DFT results

Crystal, System, Functional, Remark, Mean energy of the second-lowest minority-spin W d level in the conduction band relative to the VBM [eV], Energy of the bottom of the second-lowest minority-spin tungsten d level in the conduction band above the valence-band maximum [eV], "Upper limit of the second-lowest minority-spin tungsten d level inside the conduction band, above the VBM [eV]", Electron occupancy of the next-to-lowest minority-spin W d level lying in the conduction band [%], on-site W weight of the 2nd-lowest minority-spin W d state in the CB [%]
rutile GeO2 (P42/mnm) with W on 2.08% of the Ge sites (7.5×10²⁰ cm⁻³), "periodic array of neutral dopants, at the undoped r2SCAN lattice, site symmetry mmm, no spin-orbit coupling", TASK on r²SCAN geometries, "not checked against measurements; another form is close in energy, and other methods may prefer it", 5.55, 5.43, 5.80, 0.0, 64